Calculated properties

tungsten monocarbide (space group P6̄m2) (structure type WC, [0001] tensile test at a constant 8 GPa confining pressure, otherwise relaxed, stress and strain zeroed after hydrostatic loading) was studied in DFT (r2SCAN), where its bond distance r_W–C (bond with the largest elongation, ε_tensile = 0%) equals 2.186 Å, its bond distance r_W–C (bond with the largest elongation, ε_tensile = 1%) equals 2.192 Å, its bond distance r_W–C (bond with the largest elongation, ε_tensile = 2.5%) equals 2.203 Å, its bond distance r_W–C (bond with the largest elongation, ε_tensile = 5%) equals 2.221 Å, its bond distance r_W–C (bond with the largest elongation, ε_tensile = 7.5%) equals 2.240 Å and its bond distance r_W–C (bond with the largest elongation, ε_tensile = 10%) equals 2.260 Å.